Q: What does scalar-relativistic MP2 give for an isolated pair of neutral Na and Cu atoms (lowest electronic state found, relative to the separate atoms) (remark: not checked against measurements)?
A: The potential energy of interaction with the atoms 0.15 Å apart is 10728.5 eV, the potential energy of interaction with the atoms 0.2 Å apart is 6124.7 eV, the potential energy of interaction with the atoms 0.25 Å apart is 3897.8 eV, the potential energy of interaction with the atoms 0.3 Å apart is 2580.7 eV, the potential energy of interaction with the atoms 0.35 Å apart is 1732.7 eV and the potential energy of interaction with the atoms 0.4 Å apart is 1199.4 eV.

Task: estimate the scalar-relativistic ωB97M-V result for an isolated pair of neutral Cr and Sr atoms (lowest electronic state found, relative to the separate atoms) (remark: not checked against measurements).
Answer: potential energy of interaction with the atoms 0.25 Å apart 9488.1 eV, potential energy of interaction with the atoms 0.3 Å apart 6275.7 eV, potential energy of interaction with the atoms 0.35 Å apart 4246.0 eV, potential energy of interaction with the atoms 0.4 Å apart 2912.7 eV, potential energy of interaction with the atoms 0.45 Å apart 2076.7 eV and potential energy of interaction with the atoms 0.5 Å apart 1528.7 eV